Within HSE06 hybrid DFT, B2GeMnO6 in R-3 (ferromagnetic (0001) planes stacked antiferromagnetically) is found to have a magnetic moment of 0.00 μB per atom.
Zr4Co3As6P2 in P-4m2 was studied in DFT (PBE), where its magnetic moment equals 0.11 μB per atom.
Within DFT (PBEsol), Hf2S10SnV2 in P-3m1 is found to have a magnetic moment of 0.14 μB per atom.
MnSe in P63/mmc was studied in r2SCAN meta-GGA (remark: not the ground state; doubtful: it relaxed to a cell whose proportions differ from the given one's by over 8%), where its magnetic moment equals 2.50 μB per atom.
Mn6SnZn in Pm was studied in HSE06 hybrid DFT (remark: doubtful: the cells may be in different spin or electronic states, so their differences needn't come from the stated change), where its magnetic moment equals 0.04 μB per atom.
CoSi2TiY2 in P-4m2 was studied in WC, where its magnetic moment equals 0.00 μB per atom.
Within HSE06 hybrid DFT, CrHfMo2N4 in P-6m2 (P-6m2 ordering, 14% unlike pairs) is found to have a magnetic moment of 0.37 μB per atom.
Within HLE17, Ni8AgAu3 in P-6m2 (on the lattice of Ni8AgIn3) is found to have a magnetic moment of 0.29 μB per atom.
MnSe8V3 in R-3m was studied in r2SCAN+rVV10 (remark: not the ground state), where its magnetic moment equals 0.54 μB per atom.
GdAu2Li in Fm-3m was studied in r2SCAN+SOC, where its magnetic moment equals 1.87 μB per atom.
Within r2SCAN meta-GGA, Na6CrFeSi2C2O14 in Pm (remark: not the ground state) is found to have a magnetic moment of 0.31 μB per atom.
Ag3Mn3S8V in R-3m ((0001) biaxial strain, ε∥ = +1.5%, ε⊥ = 0) was studied in DFT (PBEsol), where its magnetic moment equals 0.82 μB per atom.
Within r2SCAN+SOC, Co in Fm-3m is found to have a magnetic moment of 1.83 μB per atom. In experiments on it, the saturation moment per atom is 1.7 μB (fcc, approximate value).
CrHf2N4Zr in Pmmm was studied in LDA (VWN), where its magnetic moment equals 0.30 μB per atom.
RhNi3Cu4 in I4/mmm (at 20 GPa) was studied in DFT-LDA, where its magnetic moment equals 0.08 μB per atom.
Within DFT (PBEsol), CNiO3 in R-3c ([1-100] axis strained uniaxially by +2%) (remark: not the ground state) is found to have a magnetic moment of 0.40 μB per atom.
UIr3B2 in P6/mmm was studied in DFT (PBEsol), where its magnetic moment equals 0.32 μB per atom.
Within PBE0, CNaO5Pu in P63/mmc (+3.6% biaxial strain parallel to (11-20)) is found to have a magnetic moment of 0.38 μB per atom.
CoFeNi3 in R3m (under an applied pressure of 16 GPa) was studied in DFT (PBEsol), where its magnetic moment equals 1.14 μB per atom.
Mn6STe5 in R3 ([11-20] axis strained uniaxially by +1.6%) was studied in DFT-LDA, where its magnetic moment equals 0.00 μB per atom.
As2BaCdMnO2Zn2 in I4mm (constrained to the BaSrMnZn2As2O2 lattice) was studied in HSE06 hybrid DFT (remark: doubtful: the k-mesh, or the interpolation on it, may be too coarse), where its magnetic moment equals 0.54 μB per atom.
Within HSE06 hybrid DFT, Al4CoPtRh2 in R-3m (-2% biaxial strain parallel to (0001)) is found to have a magnetic moment of 0.23 μB per atom.
Within DFT (PBEsol), V2Pt6B in Fm-3m is found to have a magnetic moment of 0.55 μB per atom.
Within rSCAN, Co3Cu in P-6m2 ((0001) biaxial strain, ε∥ = +1.6%, ε⊥ = 0) is found to have a magnetic moment of 1.32 μB per atom.
Within r2SCAN meta-GGA, Cl6KNaU in Cm is found to have a magnetic moment of 0.22 μB per atom.
NiCr2SnO6 in R3 (-0.75% biaxial strain in the (11-20) plane) was studied in r2SCAN meta-GGA, where its magnetic moment equals 0.40 μB per atom.
BeMnSe2 in I-42d was studied in r2SCAN meta-GGA, where its magnetic moment equals 0.00 μB per atom.
Fe5Pb in P-3m1 (constrained to the Fe5Ge lattice) was studied in DFT (PBEsol), where its magnetic moment equals 1.67 μB per atom.
ordered RbMo0.5W0.5Cl6 in R-3m (+1.5% biaxial strain parallel to (0001)) was studied in r2SCAN meta-GGA, where its magnetic moment equals 0.12 μB per atom.
GeSe3Ti in R-3 (under an applied pressure of 1.5 GPa) was studied in rev-vdW-DF2, where its magnetic moment equals 0.00 μB per atom.
Co3MoPt3Ti in P-4m2 (constrained to the TiMoCo3Al3 lattice) was studied in r2SCAN meta-GGA, where its magnetic moment equals 0.48 μB per atom.
MnFeSn2 in P4/mmm was studied in DFT-LDA (remark: not the ground state), where its magnetic moment equals 0.92 μB per atom.